At the RPBE level, bismuth interfacial diffusion at the coincidence-lattice interface of Rh(111) against O-terminated SiO2 α-quartz (0001) (domain-matched at 13:4 surface unit cells, 13.9° twist, SiO2 carrying strains of -1.5% and -1.5%) (remark: the same calculation in r2SCAN missed its lab check; an idealized interface; metastable, as the host can rebuild around the defect; the defect probably lies lower away from the interface) shows an E(Bi interstitial or interstitialcy) − E(most stable Bi state there) of 1.53 eV.